compound	case	theory	remark	result
a-HfO₂ with OH coverage of 6.7 nm⁻²	surface Hf atom (bonded to 6 O, and to O of the adsorbate; 3.2 Å below the adsorbate-free surface's top heavy atom) beside intact adsorbed SiMe3(OMe), coverage = 0.84/nm2	HSE06 ΔSCF on r²SCAN+rVV10 geometries	its lab check passed, but had no case like this; one small patch, and a learned potential made the glass; less sure for a transition metal in a compound	XPS chemical shift of Hf 4f7/2 from the substrate component 0.30 eV
low-cristobalite SiO₂ (101) facet terminated by single silanols at 4.9/nm²	Hf atom (in C2H7HfO2S; bonded to 2 O and S, and to 2 O of the surface) of the adsorbed product of the step O-Hf(OMe)3* + H2S → O-Hf(OMe)2(SH)* + MeOH (earlier: Hf(OMe)4 monomer binds at O-H and loses OMe as MeOH), coverage = 0.61/nm2	HSE06 ΔSCF on r²SCAN+rVV10 geometries	not checked against measurements; the product may have lower forms; less sure for a transition metal in a compound	core-level Hf 4f7/2 binding-energy shift (relative to Hf bonded to 4 O in gaseous Hf(OMe)4) 0.67 eV
uncovered (0001) face of ruthenium	Hf atom (bonded to 4 I, and to 3 Ru of the surface) of intact adsorbed HfI4, coverage = 0.99/nm2	PBEsol ΔSCF on r²SCAN+rVV10 geometries	not checked against measurements; partly dissociated, with a bond stretched by over 18%; less sure for a transition metal in a compound	ΔBE(Hf 4f7/2) vs. Hf bonded to 4 I in gas-phase HfI₄, after adding the work function Φ of the adsorbate-free surface -2.78 eV
a-Al₂O₃ with OH coverage of 7.2 nm⁻²	Hf atom (bonded to 4 Cl, and to 3 O of the surface) of intact adsorbed HfCl4, coverage = 0.90/nm2	HSE06 ΔSCF on r²SCAN+rVV10 geometries	not checked against measurements; one small patch, and a learned potential made the glass; the surface is metastable, as it has a lower form; a bond of the surface opens; less sure for a transition metal in a compound	shift in Hf 4f7/2 core ionisation energy relative to hafnium attached to 4 Cl in HfCl₄ gas -1.87 eV
amorphous Si3N4 with 4.3 NH2 and 4.3 NH per nm²	Hf atom (in C6H18HfN3; bonded to 3 N, and to 2 N of the surface) of the adsorbed product of the step N-H* + Hf(NMe2)4 → N-Hf(NMe2)3* + HNMe2, coverage 0.86 per nm²	r²SCAN ΔSCF on r²SCAN+rVV10 geometries	not checked against measurements; one small patch, and a learned potential made the glass; the surface is metastable, as it has a lower form; the product may have lower forms; less sure for a transition metal in a compound	shift of the Hf 4f7/2 core-electron binding energy (CEBE) from that of Hf bonded to 4 N in an isolated Hf(NMe2)4 molecule -0.43 eV; initial-state part of the Hf 4f7/2 shift (relative to Hf bonded to 4 N in gaseous Hf(NMe2)4) 0.54 eV; final-state (screening) part of the Hf 4f7/2 shift (relative to Hf bonded to 4 N in gaseous Hf(NMe2)4) -0.97 eV
AlN(101̄0) fully covered with Al-NH₂ and N-H groups (one NH₂ per top Al, one H per top N)	Hf atom (in C6H18HfN3; bonded to 3 N, and to 2 N of the surface) of the adsorbed product of the step N-H* + Hf(NMe2)4 → N-Hf(NMe2)3* + HNMe2, coverage = 1.08/nm2	r²SCAN ΔSCF on r²SCAN+rVV10 geometries	not checked against measurements; the product may have lower forms; less sure for a transition metal in a compound	shift of the Hf 4f7/2 core-electron binding energy (CEBE) from that of Hf bonded to 4 N in an isolated Hf(NMe2)4 molecule -1.15 eV; initial-state part of the Hf 4f7/2 shift (relative to Hf bonded to 4 N in gaseous Hf(NMe2)4) -0.31 eV; final-state (screening) part of the Hf 4f7/2 shift (relative to Hf bonded to 4 N in gaseous Hf(NMe2)4) -0.84 eV
Si(100)-p(2×2) (clean, buckled dimers)	Hf atom (bonded to 3 N and 5 C, and to Si of the surface) of intact adsorbed HfCp(NMe2)3, coverage = 0.85/nm2	PBEsol ΔSCF on r²SCAN+rVV10 geometries	not checked against measurements; partly dissociated, with a bond stretched by over 18%; less sure, as electrons probably drifted into a level that the hole pulls down; less sure for a transition metal in a compound	Hf 4f7/2 XPS chemical shift relative to hafnium bonded to 3 N and 5 C in gaseous cyclopentadienyl tris(dimethylamino)hafnium 1.07 eV
gaseous tetraethoxohafnium (Hf(OEt)4)	Hf atom (bonded to 4 O), isolated molecular species	r²SCAN ΔSCF on r²SCAN+rVV10 geometries	its lab check passed, but lacked some of these elements; less sure for a transition metal in a compound	shift in Hf 4f7/2 core ionisation energy relative to hafnium attached to 4 Cl in HfCl₄ gas -2.92 eV; initial-state Hf 4f7/2 chemical shift referenced to Hf bonded to 4 Cl atoms in the free HfCl₄ molecule -3.06 eV; electronic relaxation part of the hafnium 4f7/2 XPS shift, referenced to Hf attached to 4 Cl in HfCl₄ vapour 0.14 eV
Mo(110), with half a layer of O in threefold hollows (2×1)	Hf atom (in C6H18HfN3; bonded to 3 N, and to 2 O of the surface) of reacted Hf(NMe2)4 (split into C6H18HfN3 (on Mo and O) and C2H6N (on Mo)), coverage 0.89 per nm²	r²SCAN ΔSCF on r²SCAN+rVV10 geometries	not checked against measurements; other products may be lower; less sure for a transition metal in a compound	core-level Hf 4f7/2 binding-energy shift (relative to Hf bonded to 4 N in gaseous Hf(NMe2)4, after adding the adsorbate-free surface's work function) 0.47 eV; initial-state part of the Hf 4f7/2 shift (relative to Hf bonded to 4 N in gaseous Hf(NMe2)4, after adding the adsorbate-free surface's work function) 2.30 eV; final-state (screening) part of the Hf 4f7/2 shift (relative to Hf bonded to 4 N in gaseous Hf(NMe2)4, after adding the adsorbate-free surface's work function) -1.83 eV
bare W(110)	Hf atom (bonded to 4 F, and to W of the surface) of intact adsorbed HfF4, coverage 0.88 per nm²	RPBE ΔSCF on r²SCAN+rVV10 geometries	not checked against measurements; less sure for a transition metal in a compound	ΔBE(Hf 4f7/2) vs. Hf bonded to 4 F in gas-phase HfF₄, after adding the work function Φ of the adsorbate-free surface -4.54 eV
bare GaN(10-10)	Hf atom (in C6H18HfN3; bonded to 3 N, and to 2 N of the surface) of the adsorbed product of the step Hf(NMe2)4 → Hf(NMe2)3* + NMe2*, coverage 1.01 per nm²	PBEsol ΔSCF on r²SCAN+rVV10 geometries	not checked against measurements; the product may have lower forms; less sure for a transition metal in a compound	shift of the Hf 4f7/2 core-electron binding energy (CEBE) from that of Hf bonded to 4 N in an isolated Hf(NMe2)4 molecule 1.06 eV
4H-SiC(0001), with one OH on each top Si atom	Hf atom (in C6H18HfN3; bonded to 3 N, and to 3 O of the surface) of the adsorbed product of the step O-H* + Hf(NMe2)4 → O-Hf(NMe2)3* + HNMe2, coverage 1.02 per nm²	PBEsol ΔSCF on r²SCAN+rVV10 geometries	not checked against measurements; an idealized termination; the product may have lower forms; less sure for a transition metal in a compound	shift of the Hf 4f7/2 core-electron binding energy (CEBE) from that of Hf bonded to 4 N in an isolated Hf(NMe2)4 molecule 0.11 eV